Si, interstitial C atom neighboring a substitutional Sn dopant, charge -1, spin 1/2, about Cs symmetry, nucleus: Si with 3 Si at 2.34 to 2.37 Å and 1 Sn at 2.63 Å, 5.78 Å from the atom with the most spin / DD-PBE0 on HSE06 geometries (remark: probably depends on the cell's size) / local spin population from Voronoi analysis 0.057 electrons